DFT results

the reaction TaBr5* + AlH2* → TaBr4* + AlH2Br* on Al-terminated Al3Ta(110) by harmonic transition-state theory on r2SCAN+rVV10//rev-vdW-DF2 (remark: the same calculation in rev-vdW-DF2 missed its lab check on barriers; only an estimate, as no saddle converged) => log10 of the forward rate constant in s⁻¹ at 200 °C, per site at unit coverages 11.8, log10 of the forward rate constant in s⁻¹ at 300 °C, per site at unit coverages 11.9, log10 of the forward rate constant in s⁻¹ at 400 °C, per site at unit coverages 12.0, log₁₀(k_−1/s⁻¹), reverse step, per site with θ = 1 for each reacting adsorbate, T = 300 °C -1.6